Crystal; Symmetry; Case; Method; Electron affinity [eV]
trigonal ordered Sc0.5Ga0.5N(11-20) surface; P3m1; d_slab = 6.7 Å; HSE06; 2.06